compound & symmetry & case & functional & remark & result \\
\hline
dissociation of cyclic CH(SiH2)CHCHCHCH* into (Cp)* + SiH2* on Si-terminated Mo5Si3(110) & - & - & harmonic transition-state theory on optB88-vdW//rev-vdW-DF2 & the same calculation in rev-vdW-DF2 missed its lab check on barriers & log10 of the forward rate constant in s⁻¹ (200 °C) 3.1; log10 of the forward rate constant in s⁻¹ (300 °C) 5.0; log10 of the forward rate constant in s⁻¹ (400 °C) 6.3; log10 of the backward rate constant in s⁻¹ (300 °C, per site at unit coverages) 8.3 \\
In-Ga-Zn oxide (amorphous, 1:4:1 metal atomic ratio) & - & In atom (bonded to 5 O; to 4 O without the defect; 3.30 Å from the defect) at interstitial H (charge +1; as a hydroxyl; nearest metals Ga at 2.4 Å, Ga at 2.6 Å, In at 2.6 Å, Zn at 2.8 Å and In at 3.3 Å) & LAK on r2SCAN geometries & such values missed their lab check, which had only other elements; a learned potential made the glass; includes a lasting rearrangement of the glass & quadrupole coupling C_Q of ¹¹⁵In -233 MHz \\
Pt & Fm-3m & kink on the close-packed B-type step (triangular microfacet) on the (111) surface, unreconstructed, from the vicinal (9 11 5) surface with kinks 6.9 Å apart and terraces 8.0 Å wide & r2SCAN+rVV10 on rescaled PBEsol geometries & this method missed its lab check & kink formation energy 315 meV; mean distance between thermal kinks (estimated at 25 °C for independent kinks) 29000 nm; mean distance between thermal kinks (estimated at 200 °C for independent kinks) 310 nm; mean distance between thermal kinks (estimated at 400 °C for independent kinks) 32 nm \\
low-density a-InGaZnO4 (ρ = 4.75 g/cm³) & - & O atom (bonded to 1 Ga and 2 Zn; 3.34 Å from the defect) at two interstitial H from a split H2 (charge 0; as one H on metal and a hydroxyl; the metals nearest to either H are In at 1.7 Å, Zn at 2.4 Å, Zn at 2.4 Å, In at 2.8 Å and Zn at 3.4 Å) & LAK on r2SCAN geometries & such values missed their lab check; a learned potential made the glass; the structure isn't a minimum in HSE06 & quadrupole coupling C_Q of ¹⁷O 4.72 MHz \\
bond-breaking step MoO2Cl2* → MoO2Cl* + chlorine adatom on molybdenum (321) with a preadsorbed CO density of 7.2 nm⁻² & - & 1.11 nm² cell & harmonic transition-state theory on r2SCAN+rVV10//rev-vdW-DF2 & the same calculation in rev-vdW-DF2 missed its lab check on clean surfaces' barriers; the barrier may be too high, as the path starts above the reactants' lowest state; the surface itself rearranges; the layer rearranges into a higher form than its reference, and a lower one may exist; may be too fast, as any rise to the separated fragments isn't counted & log10 of the reaction probability per collision from the gas (300 °C, if the layer doesn't block it) 0.0 \\
adsorbate-free Ge(100)-p(2×2), buckled dimers & - & etch step CF4(g) → CF3 (on 1 Ge) + F (on 1 Ge) (CF4 breaking its C-F bond), 1.28 nm² cell & rev-vdW-DF2//r2SCAN+rVV10 & not checked against measurements & energy of the same dissociation (from the separated reactants to its lowest product found, which may be bonded otherwise than in the equation) -1.39 eV \\
In-Ga-Zn oxide (amorphous, 10:1:1 metal atomic ratio) & - & O atom (bonded to 4 In; 3.26 Å from the defect) at interstitial H (charge +1; as a hydroxyl; nearest metals In at 2.5 Å, In at 2.6 Å, In at 2.6 Å, In at 2.8 Å and In at 3.1 Å) & HSE06 on r2SCAN geometries & such values missed their lab check; a learned potential made the glass; includes a lasting rearrangement of the glass & quadrupole coupling C_Q of ¹⁷O 4.41 MHz \\
homogeneous gas reaction WOF4 + H2S → W(OH)(SH)F4 (addition route) & - & - & PBE0-D3(BJ)//ωB97X-D3(BJ) & not checked against measurements & activation enthalpy at 298 K (from separated reactants, singlet path) 91.7 kJ/mol \\
monoclinic HfO2 & - & V_{O}–H_{i} pair, on the O site with 3 Hf neighbours at a mean 2.08 Å, net spin 0 μB at charge +3 and 1 μB at charge +2 & DFT (r2SCAN) & one charge is never the lowest (negative U); the pair isn't bound at some charges; this method missed its lab check & transition level above valence band (+3/+2) 2.74 eV; transition level below conduction band (+3/+2) 1.85 eV \\
Rh(111) surface step CH3CH(CH3)OH(a) → CH3CH(CH2)OH(a) + H(a) (1.9 MeCp/nm² preadsorbed) & - & 1.57 nm² cell & r2SCAN+rVV10//rev-vdW-DF2 & the same calculation in rev-vdW-DF2 missed its lab check on clean surfaces' barriers; any barrier to entering the layer is left out; the slab's lower magnetic state isn't used & energy of the transition state relative to the gas-phase reactant -0.19 eV \\
TS for the homogeneous vapor-phase exchange of ligands that converts TaHI4 and AlH3 into TaH2I3 and AlH2I & - & singlet path, step 2 of 2 & ωB97X-D3(BJ) & - & magnitude of the imaginary frequency 44 cm-1; Ta-Al distance (additional bond between the two reactants) 3.22 Å; Ta-Al Mayer bond order (additional bond between the two reactants) 0.18; I-Al distance (additional bond between the two reactants) 2.71 Å; I-Al Mayer bond order (additional bond between the two reactants) 0.53; total Hirshfeld charge on the first reactant's atoms 0.14 e \\
CuZn & Pm-3m & cleavage on the (110) plane, cut between atomic planes 2.06 Å apart, with Cu and Zn outermost on both sides & DFT (r2SCAN) & not checked against measurements & relaxed work of separation (both faces together, in the 1×1 cell) 2.67 J/m²; rigid work of separation (both faces together, unrelaxed) 2.72 J/m²; peak traction (in rigid separation) 19.3 GPa; opening at the peak traction 0.5 Å; rigid work of separation per broken bond 0.26 eV \\
the reaction Al(CH2CHCH2)I2* → AlI2* + CH2CHCH2* on Al-terminated NiAl(100) & - & - & rev-vdW-DF2 & - & Al-C distance in the transition state (breaking bond) 2.57 Å; magnitude of the transition state's imaginary frequency (rigid slab) 85 cm-1; net Bader charge on the adsorbate in the transition state -2.57 e; zero-point correction to the forward barrier -0.02 eV \\
the gas-phase abstraction Sb(N(CH3)2)3 + NH2 → Sb(CH3NCH2)(N(CH3)2)2 + NH3 & - & - & ωB97X-D3(BJ) & - & Hirshfeld charge on the Sb in the first product 0.47 e; N-H distance (new bond in the second product) 1.01 Å; N-H Mayer bond order (new bond in the second product) 1.00; Hirshfeld charge on the N in the second product -0.33 e \\
reaction Al(CH3)* → Al* + CH3* on Al-terminated γ-TiAl(110) precovered with 11.0 C per nm² & - & 1.37 nm² cell & harmonic transition-state theory on RPBE//rev-vdW-DF2 & the surface itself rearranges; the layer rearranges into a lower form than its reference; the layer has a lower arrangement that the search missed; the saddle has no imaginary mode on a rigid slab; counts from the reactant's rearranged layer; may include a further rebuilding of the surface; may be too fast, as any rise to the separated fragments isn't counted & log10 of the forward rate constant in s⁻¹ (200 °C) -1.2; log10 of the forward rate constant in s⁻¹ (300 °C) 1.1; log10 of the forward rate constant in s⁻¹ (400 °C) 2.7 \\
first transition state in the aqueous cleavage of the Si-O bond of Si(OH)2-O in the ring Si(OH)2O(SiH2O)4 (a cluster model of SiO2) by H2F3⁻ & - & 3 further explicit waters, etchant at 1 mol/L, associative path; at this point: Si-F forms and H transfer & B3LYP-D4/C-PCM & - & Si-O distance (bond to the leaving group) 1.659 Å; magnitude of the imaginary frequency 130 cm-1; Si-F distance (forming bond) 2.277 Å; angle between the forming bond and the bond to the leaving group 176 degrees \\
Si–Si bond scission in SiF3-Si(SiH3)(GeH3)2 (SiGe cluster model) by aqueous F⁻ & - & 3 further explicit waters, etchant at 1 mol/L, associative path & ωB97M-V/SMD//B3LYP-D4 & this method missed its lab check & electronic energy of the first intermediate relative to the separated reactants (adduct) -98.1 kJ/mol; electronic energy of the second transition state relative to the separated reactants (Si-O forms) -78.8 kJ/mol; electronic energy of the second intermediate relative to the separated reactants (adduct) -99.8 kJ/mol; electronic energy of the third transition state relative to the separated reactants (Si-Si breaks and H transfer) -54.1 kJ/mol; electronic energy of the third intermediate relative to the separated reactants (with the bond broken and a new group on the center) -73.0 kJ/mol; electronic energy of the fourth transition state relative to the separated reactants (H transfer) -68.5 kJ/mol \\
HfO2 (polar orthorhombic Pca2₁) doped with Tm on 12.5% of the cation sublattice and charge-balanced by vacancies on 3.12% of O sites & - & stress-free, one quasi-random Hf28Tm4O62 cell, uniform polarization reversal with oxygen crossing the cation planes, through Pbcm & DFT-LDA & the same calculation in r2SCAN+rVV10 missed its lab check; real films switch at far lower fields & intrinsic coercive field from the path's steepest slope (forward) 26.0 MV/cm; intrinsic coercive field from the path's steepest slope (backward) 29.6 MV/cm \\
polar orthorhombic (Pca21) ZrO2 with La on 6.25% of the cation sites and Nb on 6.25% of the cation sites & - & clamped to the polar phase's (001) plane at -2% biaxial strain, in its own lowest orientation, one quasi-random Zr28La2Nb2O64 cell & DFT (r2SCAN) & not checked against measurements & energy relative to the polar Pca21 film -19.5 meV per formula unit \\
gaseous Si(nPr)Cl2 & - & name: dichloro(propyl)silicon & binary-encounter-Bethe (BEB) theory on Hartree-Fock orbitals with an ωB97M-V threshold & this method missed its lab check & peak total electron-impact ionization cross section 16.9 Å² \\
Ru & P63/mmc & free-standing 2.99 nm thick (0001) film, 14 atomic layers, with 7.9 H atoms/nm² adsorbed in an ordered layer on the top face, 300 K, current along [11-20] & DFT (r2SCAN) & not checked against measurements & ballistic conductance per width (Fermi level shifted by -0.2 eV) 49.1 G₀/nm; ballistic conductance per width (Fermi level shifted by -0.1 eV) 51.4 G₀/nm; ballistic conductance per width (Fermi level shifted by +0.1 eV) 54.6 G₀/nm; ballistic conductance per width (Fermi level shifted by +0.2 eV) 55.4 G₀/nm \\
diamond cubic Si & Fd-3m & Cl on Si's site, charge 0, spin 1/2, about C1 symmetry & PBEsol on HSE06 geometries & may be spin-contaminated & net spin on all the Cl atoms 0.04 electrons; net spin on all the Si atoms 0.96 electrons \\
In-Ga-Zn oxide (amorphous, 2:1:2 metal atomic ratio) & - & O atom (bonded to 3 In and 1 Zn; 3.02 Å from the defect) at an O vacancy (charge 0; the missing O was bonded to 1 In and 3 Zn; nearest metals Zn at 1.5 Å, In at 1.9 Å, Zn at 2.3 Å, Zn at 2.5 Å and Zn at 3.7 Å) & LAK on r2SCAN geometries & such values missed their lab check; a learned potential made the glass & quadrupole coupling C_Q of ¹⁷O 1.06 MHz \\
rearranged form of fluorinated α-Al2O3(1-102), with terminal F and bridging F, after replacing 1.6 O per nm² by 2 F each & - & removal of one surface atom as AlF3(g), 1.22 nm² cell & rev-vdW-DF2//r2SCAN+rVV10 & not checked against measurements; a rebuilt layer, which a real surface needn't reach; an upper bound & removal energy (at the easiest site found, with any ligands taken from the surface) 2.85 eV \\
β-Ga2O3 & C2/m & Ca_{Ga}–Ga_{i} pair, charge +1, spin 1/2, on the Ga site with 6 O at a mean 2.00 Å, about C1 symmetry, nucleus: Ga with 4 O at 1.82 to 2.12 Å and 1 Ga at 2.47 Å, part of the defect and with the most spin & DD-PBE0 on HSE06 geometries & this charge is never the stable one; the isotropic part lacks core polarization & isotropic ⁶⁹Ga hyperfine coupling a 2147 MHz; axial ⁶⁹Ga hyperfine coupling b (A∥ = a + 2b) 74.7 MHz \\
bare Co(0001) substrate & - & ordered monolayer of the thiol C12H10S (R-SH → RS* + ½ H2, R = biphenyl-4-yl), 3.17 molecules per nm², 1 per cell & optB88-vdW on rev-vdW-DF2 geometries & this kind of calculation missed its lab check; such changes were mostly too negative; noisy by about 0.05 eV & change in work function on coating -1.34 eV \\
clean InAs(110) surface & - & etch step SF4(g) → 2 F (each on 1 In) + SF2 (on 1 As) (SF4 breaking its S-F bond), 1.57 nm² cell & r2SCAN+rVV10 & not checked against measurements; the saddle may be that of another motion & activation barrier (from the start of the path) 0.09 eV; transition-state energy (relative to the separated reactants) -0.68 eV; reverse barrier 0.75 eV \\
α-quartz SiO2(0001) surface at a geminal hydroxyl coverage of 9.7 nm⁻² & - & C atom (bonded to 2 H, and to O and Si of the surface) of intact adsorbed CH2, coverage 0.70 per nm² & HSE06 ΔSCF on r2SCAN+rVV10 geometries & its lab check passed, but had no case like this; at best metastable, as a reacted form is lower & core-level C 1s binding energy (from the vacuum level of the adsorbate-free surface, calibrated to one measured line) 291.70 eV \\
amorphous HfO2 sandwiched between W(110) electrodes with 6.2 additional O atoms/nm² & - & O atom (bonded to 3 W at 2.06 to 2.35 Å and 1 Hf at 2.06 Å; 2.6 Å from the defect's centre; 1.4 Å outside the electrode's outer plane) at interstitial O (1.3 Å outside the electrode's outer plane) in a stack & LAK ΔSCF on r2SCAN geometries & atoms' shifts narrowly missed their lab check; one small model of the interface; the stack has a lower, rebuilt form; includes a wider rearrangement of the stack; the shift's zero is unsure by a few tenths of an eV & core-level O 1s binding-energy shift (relative to the mean line 3 to 5.5 Å from the metal in the amorphous HfO2 without the defect) 0.02 eV \\
one Zr atom on free-standing monolayer 1H-MoTe2 with one Te vacancy in the upper face & - & - & RPBE on r2SCAN+rVV10 geometries & not checked against measurements; from below, a trap on the path costs more to leave; leaving the opening costs more & barrier to pass through the sheet from where it lands (from above) 4.40 eV; barrier to pass through the sheet from where it lands (from below) 0.26 eV \\
In-Ga-Zn oxide (amorphous, 3:2:1 metal atomic ratio) & - & O atom (bonded to 3 In, 1 Ga and 1 Zn at 1.92 to 2.51 Å), defect-free, quenched sample 5 & r2SCAN with semicore states & such values missed their lab check; a learned potential made the glass & quadrupole coupling C_Q of ¹⁷O 3.09 MHz \\
protolytic elimination of HF from SiF(OCH3)3 + CH3OH to form Si(OCH3)4 in the gas phase & - & - & ωB97X-D3(BJ) & - & Si-O distance (new bond in the first product) 1.63 Å; Si-O Mayer bond order (new bond in the first product) 1.21; Hirshfeld charge on the Si in the first product 0.55 e; H-F distance (new bond in the second product) 0.93 Å; H-F Mayer bond order (new bond in the second product) 0.97 \\